Simulation summary

Cl at the Ru(0001)/O-terminated α-quartz SiO2(0001) coincidence interface, most energetically favourable site, 1 impurity atom per 0.82 nm², cell matching 13:4, misorientation 13.9°, strain on SiO2 -0.9%/-0.9% by r2SCAN meta-GGA (remark: an idealized interface, with no sites tried inside the SiO2; a lower, rearranged form isn't counted) -> shortest Cl–Ru interatomic distance involving the solute 2.31 Å, shortest Cl–O interatomic distance involving the solute 2.60 Å, shortest Cl–Si interatomic distance involving the solute 2.91 Å, Q_Bader(Cl solute) -0.40 e, site volume of the Cl solute from Voronoi tessellation 16.9 Å³